| Crystal | Functional | Remark | Activation barrier from the adsorbed reactant [eV] | Energy of the transition state relative to the gas-phase reactant [eV] |
|---|---|---|---|---|
| CH2CCH2* → CH2C* + CH2* on Si-terminated tetragonal WSi2(112) | rev-vdW-DF2 | this method missed its lab check; the surface itself rearranges | 0.67 | -1.34 |